r²SCAN gives CaTe2O7 (P3121) an average volume per atom of 13.2 Å³ per atom.

r²SCAN gives orthorhombic Pt2AgSi (Pnma) (no spin) an average volume per atom of 15.7 Å³ per atom.

r²SCAN gives tetragonal Na10TaW2SbS16 (I-4) an average volume per atom of 25.3 Å³ per atom.

r²SCAN predicts that orthorhombic La17ScZn17GeSi18 (Pmm2) has an average volume per atom of 22.3 Å³ per atom.

r²SCAN predicts that MgFeIr3Be (P3m1) has an average volume per atom of 12.9 Å³ per atom.

r²SCAN gives tetragonal NdCu2Si2 (I4/mmm) an average volume per atom of 16.4 Å³ per atom.

r²SCAN gives orthorhombic Tl2Ag2GeS4 (C222) an average volume per atom of 27.5 Å³ per atom.

r²SCAN+rVV10 predicts that cubic CsTlF3 (Fm-3m) has an average volume per atom of 21.4 Å³ per atom.

PBEsol predicts that cubic Ti3Ni2Si (Fd-3m) has an average volume per atom of 13.4 Å³ per atom.

r²SCAN predicts that monoclinic Na5Nd4Cu(BO3)6 (Cm) has an average volume per atom of 12.0 Å³ per atom.

r²SCAN gives Ti2Nb3O7(PO4)3 (P2/c) an average volume per atom of 11.6 Å³ per atom.

r²SCAN+rVV10 gives hexagonal BaO (P63/mmc) an average volume per atom of 24.6 Å³ per atom.